| compound | space group | functional | result |
|---|---|---|---|
| olivine-type Mn2GeSe4 | - | r²SCAN | separation of the two highest valence bands in the VBM spin channel 0.23 eV |
| RhFe2Li3O6 | C2/m | r2SCAN+U | separation of the two highest valence bands in the VBM spin channel 0.00 eV |
| gadolinium hydride oxide | F-43m | r²SCAN | separation of the two highest valence bands in the VBM spin channel 0.00 eV |
| GdKO2 | P6_3/mmc | r²SCAN | separation of the two highest valence bands in the VBM spin channel 0.00 eV |
| Mn3Fe2VP6O24 | P1 | r2SCAN+U | separation of the two highest valence bands in the VBM spin channel 0.04 eV; energy offset to the valence-band maximum of the other spin channel 0.28 eV |
| TaCeSr2O6 | P2_1/c | r2SCAN+U | separation of the two highest valence bands in the VBM spin channel 0.00 eV |
| MnSn3P4O16 | Pm | r2SCAN+U | separation of the two highest valence bands in the VBM spin channel 0.52 eV |
| BaSrCoWO6 | R3m | r2SCAN+U | separation of the two highest valence bands in the VBM spin channel 0.01 eV |
| Ta2AuF12 | P-1 | r2SCAN+rVV10 | separation of the two highest valence bands in the VBM spin channel 0.74 eV; energy offset to the valence-band maximum of the other spin channel 0.49 eV |
| MnSrTlCl5 | C2/c | r2SCAN+U+rVV10 | separation of the two highest valence bands in the VBM spin channel 0.20 eV |
| CrGdSO6 | P-31c | r2SCAN+U | separation of the two highest valence bands in the VBM spin channel 0.00 eV |
| RuPbTl2F8 | P2/m | r²SCAN | separation of the two highest valence bands in the VBM spin channel 0.60 eV |
| InMnCeCl6 | P-31c | r2SCAN+U+rVV10 | separation of the two highest valence bands in the VBM spin channel 0.00 eV; energy offset to the valence-band maximum of the other spin channel 1.01 eV |
| Ca2CoB2O6 | C2/m | r2SCAN+U | separation of the two highest valence bands in the VBM spin channel 0.05 eV |
| TaPdF6 | C2/m | r2SCAN+rVV10 | separation of the two highest valence bands in the VBM spin channel 0.42 eV |
| PuRb2CsF6 | P2_1/c | r²SCAN | separation of the two highest valence bands in the VBM spin channel 0.00 eV |
| Ir3Ba2O8 | C2/m | r²SCAN | separation of the two highest valence bands in the VBM spin channel 0.04 eV |
| Pd2CoNa2O6 | C2/m | r2SCAN+U | separation of the two highest valence bands in the VBM spin channel 0.14 eV |
| NpCeTl2Se4 | P2/m | r2SCAN+rVV10 | separation of the two highest valence bands in the VBM spin channel 0.00 eV; energy offset to the valence-band maximum of the other spin channel 0.03 eV |
| UCaRbBr6 | P-31c | r2SCAN+U | separation of the two highest valence bands in the VBM spin channel 0.00 eV; energy offset to the valence-band maximum of the other spin channel 2.54 eV |
| IrGaAcO6 | P312 | r²SCAN | separation of the two highest valence bands in the VBM spin channel 0.06 eV |
| LiCuNp2O2Te2 | P-4m2 | r²SCAN | separation of the two highest valence bands in the VBM spin channel 0.00 eV |
| CrBeCe3S7 | P6_3 | r²SCAN | separation of the two highest valence bands in the VBM spin channel 0.00 eV; energy offset to the valence-band maximum of the other spin channel 1.21 eV |
| Sr2AgAs2O8 | C2/m | r²SCAN | separation of the two highest valence bands in the VBM spin channel 1.01 eV |